First-principles data

[r2SCAN meta-GGA] CaPt4Zn4 [P42/nmc]: width of the hyperbolic frequency range = 0.00 eV, interband ε2 averaged over 800–2500 nm = 30
[r2SCAN meta-GGA] Ag3In2SbSe6 [P-3m1, No. 164]: width of the hyperbolic frequency range = 0.08 eV, interband ε2 averaged over 800–2500 nm = 4.3
[r2SCAN meta-GGA] CaCo2As2 [I4/mmm]: width of the hyperbolic frequency range = 0.00 eV, interband ε2 averaged over 800–2500 nm = 19
[r2SCAN meta-GGA] LaScAu4In2 [R-3m, No. 166]: width of the hyperbolic frequency range = 0.00 eV, interband ε2 averaged over 800–2500 nm = 46